Calculated properties

## vapor-phase conversion of RuH2(O)F2 and SiH4 into RuH3(O)F and SiH3F by exchange of ligands
ωB97X-D3(BJ) results
remark: a species has a lower, rearranged form
r(Ru–F) of the reacting bond in the first reactant: 1.87 angstrom
MBO of the reacting Ru–F bond in reactant 1: 0.75
Hirshfeld charge q_Ru in reactant 1: 0.75 e

## prereaction complex for gas-phase formation of Ru(HCOO)F4 and HF from RuF5 and HCOOH by protonolysis, quartet state
ωB97X-D3(BJ) results
ruthenium–fluorine distance for the bond that the reaction cleaves: 1.91 angstrom
bond order (Mayer) of the Ru–F bond broken on going from reactants to products: 0.66
hydrogen–oxygen distance for the bond that the reaction cleaves: 1.01 angstrom
bond order (Mayer) of the H–O bond broken on going from reactants to products: 0.86
Ru–O separation for the bond created by the reaction: 2.06 angstrom
bond order (Mayer) of the Ru–O bond formed on going from reactants to products: 0.48